r2SCAN-L predicts that ordered TaMo0.25W0.75N (space group I4mm, #107) has a computed band gap of 0.00 eV.
HSE06 hybrid DFT predicts that a slab model of the (11-20) surface of RbPdF6 (thickness ≈ 8 Å, indices referred to the ordered cell, Cl substituted for the outermost F) has a computed band gap of 0.00 eV.
PET-MAD-S 1.6 (machine-learned potential) gives LaIrGe(001) surface (space group P213, #198) (12.9 Å thick) a surface energy of 1.24 J/m².
MGGAC predicts that In_{Si} (site 5 of 5) in PtNi3Si5 (space group P3m1, #156) (substituted fraction x = 1/20) has a density of states within about 0.4 eV of the Fermi level of 0.282 states/eV per atom.